Within r2SCAN, cubic TlCuCr4Se8 (space group No. 216) is found to have a magnetic moment at the Cu site of -0.09 Bohr magnetons and a magnetic moment at the Cr site of 2.94 Bohr magnetons.